Calculated properties

CaNiSi2 (P63/mmc) by HSE06 → electronic density of states near the Fermi level (within about 0.2 eV) 0.247 states/eV per atom
La2Y2Ge2O (I4/mmm) by HSE06 (remark: doubtful: the average over energy may be far from the value at the Fermi level itself, and can even change the other way) → electronic density of states near the Fermi level (within about 0.2 eV) 0.762 states/eV per atom
CoPdNi4 (Cmmm), +0.75% (001) biaxial strain by r2SCAN → a 3.610 Å, lattice constant b 10.74 Å, unit cell dimension c 3.535 Å, theoretical density 9.696 g/cm^3, mean NN distance 2.472 Å, minimum first-shell coordination distance d_min of Co 2.526 Å
HfAlS (P4/nmm) by WC → electronic density of states near the Fermi level (within about 0.2 eV) 0.337 states/eV per atom
magnetite (Fe3O4), uniaxial strain ε = -1.5% along [001] by r2SCAN+rVV10 → net magnetic moment μ 2.00 μ_B/atom [measured: unstrained Fe3O4 (Fd-3m): saturation moment per atom 0.586 μB (approximate)]
GdGaO3 (R-3c), in the GdAlO3 lattice by r2SCANh → calculated E_gap 6.54 eV
NaCaLuH6 (P-6), at 10 GPa by PBEsol+D3(BJ) → lowest optical phonon frequency at Γ (imaginary shown as negative) 104.0 1/cm
BaMgPt2In (I-4m2) by PET-MAD-S 1.6 (machine-learned potential) → lowest optical phonon frequency at Γ (imaginary shown as negative) 82.93 1/cm
BaSrCa2O2S2 (P3m1), in the BaSrCd2O2S2 lattice by HSE06+BSE → binding energy Eb of the lowest-energy direct exciton 0.796 eV, EX (lowest bright state) 4.106 eV, n(589 nm) with excitonic effects 2.147
SrPtAl (P-62m), in the CaPtAl lattice by PBEsol → electronic density of states near the Fermi level (within about 0.2 eV) 0.494 states/eV per atom
HfIn2Ga (I-4m2) by HISS → calculated E_gap 0.00 eV
AgGaSnO4 (I-4) by DD-RSH-CAM+SOC → calculated E_gap 3.78 eV
AgRhSe2 (R-3m), in the NaRhSe2 lattice by r2SCAN → mean NN distance 2.644 Å, average distance from the Ag site to its 6 nearest neighbors 2.951 Å
BiSb3Se6 (Pm) by PET-MAD-S 1.6+D3(BJ) (machine-learned potential) → Voigt–Reuss–Hill shear modulus 20.31 GPa, Young's modulus (Voigt–Reuss–Hill average) 51.14 GPa, maximum phonon frequency at Γ (simulation cell) 206.2 1/cm, energy of mixing ΔE_mix (reference states: Bi2Se3 and Sb2Se3, both in space group R-3m) -1.062 meV/atom, Poisson's ratio νH in the Hill approximation 0.259
In3GaTeS3 (Pm) by PBEsol → calculated E_gap 0.66 eV
AgSb (P21/m) by PBEsol → electron-phonon interaction constant lambda 1.011, mean free path of electrons at 300 K 5.455 nm
ScNiSn (F-43m) by PBEsol → electron-phonon resistivity at 300 K 38.7 micro-ohm cm
Cd3Mn3S2Se4 (P-3m1) by TM (remark: not the ground state) → net magnetic moment μ 1.18 μ_B/atom
Cd3Zn4Se7 (R3) by PBEsol → heat of formation -0.62 eV atom⁻¹
SrSnSe2 (Cm) by HSE06 → heat of formation -1.34 eV atom⁻¹
pyrochlore Lu2Zr2O7 (Fd-3m) by revPBE0 → calculated E_gap 4.80 eV
Cu2CdGeS2Se2 (Fmm2), -3.6% (001) biaxial strain by LDA → V/N 19.9 Å3/atom
MgZn3Se2Te2 (P3m1) by r2SCAN+D3(BJ) → static dielectric constant κ 9.3
HfNbCr4 (F-43m), +3% (110) biaxial strain by MACE-MPA-0 (machine-learned potential) → lowest optical phonon frequency at Γ (imaginary shown as negative) 131.0 1/cm